First-principles data

Formula  Space group  Functional  Calculated band gap [eV]
Ba2SrAs2  P-3m1  M06  1.63